Computed values

formula; space group; method; result
F8Mg3Zn; Immm; DFT (PBEsol); mean nearest-neighbour (NN) distance of magnesium for a coordination number of 6 1.995 Å
Mg3O12Si4Zn; C2; DFT (PBEsol); "mean nearest-neighbour (NN) distance of magnesium for a coordination number of 6 2.110 Å; mean nearest-neighbour (NN) distance of zinc for a coordination number of 6 2.167 Å"
CaCl8Mg3; C2/m; PBE+D3(BJ); "mean nearest-neighbour (NN) distance of magnesium for a coordination number of 6 2.528 Å; mean nearest-neighbour (NN) distance of calcium for a coordination number of 6 2.682 Å"
Mg2Mn3O8; C2/m; r2SCAN meta-GGA; mean nearest-neighbour (NN) distance of magnesium for a coordination number of 6 2.128 Å